Formula, Space group, Case, Functional, Remark, Result
elementary step CH3OH* + * → CH3* + OH* on Ru(10-15), -, -, harmonic transition-state theory on optB88-vdW//rev-vdW-DF2, "the same calculation in rev-vdW-DF2 missed its lab check on barriers; a lower path, on which other bonds change too, may exist", "log10 of the forward rate constant in s⁻¹ at 200 °C 1.2; log10 of the forward rate constant in s⁻¹ at 300 °C 3.2; log10 of the forward rate constant in s⁻¹ at 400 °C 4.6; 300 °C reverse rate constant per site at unit coverages, log10(k/s⁻¹) -9.1; base-10 logarithm of the reactive sticking coefficient at 300 °C -4.2"
zinc-blende AlP, -, point defect Ni_Al, r2SCAN with HSE06 band edges, a further charge may be stable; this method missed its lab check, upper limit of the stable charge-state range 0.00 e; lowest stable charge state q -1 e
Al3Hf, I4/mmm, "Al on Hf's site, D022 structure", PBEsol + defect scattering theory, not checked against measurements, orientationally averaged specific residual resistivity (dilute limit) 27.2 μΩ cm per at.%
reduced-density amorphous InGaZnO4 (ρ = 5.24 g cm⁻³), -, "Zn atom (bonded to 4 O; 2.41 Å from the defect) at interstitial H (charge -1; as a hydroxyl; nearest metals Zn at 2.4 Å, Zn at 2.4 Å, Ga at 2.6 Å, In at 2.9 Å and In at 3.5 Å)", r2SCAN meta-GGA, "such values missed their lab check; a learned potential made the glass; it may ionize in a larger cell; metals trap two of the electrons, and in HSE06 such forms are almost never as stable as charge +1", zinc-67 quadrupolar coupling C_Q 34.1 MHz; quadrupolar asymmetry 0.53
alpha-Al2O3, -, "diffusion of interstitial Ag, path: the lowest for long-range travel within one plane, charge +1", DFT (PBEsol), a rival form or path lies close; not checked against measurements, "minimum eigenvalue of ΔPij = Pij(saddle) − ⟨Pij(ground state)⟩, averaged over orientations, P being the elastic dipole tensor (positive for expansion) -6.3 eV; ΔP2 (ΔP1 ≤ ΔP2 ≤ ΔP3), principal values of the saddle-point elastic dipole minus the orientation-averaged ground-state dipole, positive = expansive -2.9 eV; largest eigenvalue of ΔPij = Pij(saddle) − ⟨Pij(ground state)⟩ averaged over orientations (positive for lattice expansion) 8.8 eV"
interstitial H near the interface of Si3N4 on Si(111), -, "3.3 Å into the amorphous Si3N4 from interface 1, bonded to 1 N at charge +1, bonded to 1 Si at charge -1", HISS, one site in one model; the same calculation in HSE06 missed its lab check, energy of the +1/-1 charge transition level above the valence-band maximum of silicon 1.40 eV
"dissociative attachment of a free electron to AsH2(SH) (gas phase, products AsH(SH)⁻ and H)", -, -, CCSD(T)//ωB97X-D3(BJ), not checked against measurements, thermodynamic energy threshold E_thr at 0 K 1.49 eV
cubic ZrN, #225, "diffusion of interstitial Cl, at rest Cl takes a site of N and pushes that atom out, under 1 bar each of HCl and H2, as if the solution stayed dilute and no compound formed", RPBE + harmonic transition-state theory on rescaled r2SCAN geometries and vibrations, "not checked against measurements; the small cell strains the interstitial, raising its energy; the small cell strains the saddle, raising its energy", base-10 logarithm of the permeability in atoms per meter per second at 100 °C -111.5; base-10 logarithm of the permeability in atoms per meter per second at 400 °C -54.2; base-10 logarithm of the permeability in atoms per meter per second at 800 °C -27.6